Within r²SCAN+rVV10, YCu2Ge2 [I4/mmm] is found to have a volumetric mass density of 7.27 g/cc, an E_hull (compound itself excluded from the hull) of -50 meV/atom, a cohesive energy per atom of 4.72 eV per atom and a N(EF) of 0.22 per eV per atom.
Within r2SCAN, cubic BaF2 [Fm-3m] is found to have a volumetric mass density of 4.90 g/cc, an E_hull (compound itself excluded from the hull) of -848 meV/atom and a cohesive energy per atom of 5.45 eV per atom. Experimentally, BaF2 (Fm-3m) has a density of 4.89 g/cm³ (fluorite, single crystal) and a cohesive energy of 1533 kJ/mol (atomization energy of the solid, per formula unit).
CoTe (cobalt(II) telluride) [#194] (spin polarisation off) was studied in r2SCAN, where its volumetric mass density equals 8.99 g/cc, its cohesive energy per atom equals 3.42 eV per atom and its N(EF) equals 0.687 per eV per atom. Experiment gives CoTe (B8, P63/mmc) a density of 8.77 g/cm³.
Within r2SCAN, PuGe₃ [#221] is found to have a volumetric mass density of 9.94 g/cc, an E_hull (compound itself excluded from the hull) of 16 meV/atom, a cohesive energy per atom of 4.11 eV per atom and a N(EF) of 0.79 per eV per atom. As measured, it has a density of 10.07 g/cm³ (AuCu3 type, X-ray).